According to DFT (PBEsol), adsorbed B* on the (0001) facet of hexagonal Ru (P6₃/mmc) (unreconstructed, with the A step (close-packed, with a square microfacet), on the vicinal (01-19) surface with terraces 10.5 Å wide on average, between A and B steps in turn, one B per 8.1 Å of step, with B at the step, in an fcc hollow, bonded to 2 Ru of the terrace and 1 Ru of the step's edge) (remark: not checked against measurements; on a coarse k-mesh; may be a saddle) has an energy above its best site at the step of 1.50 eV.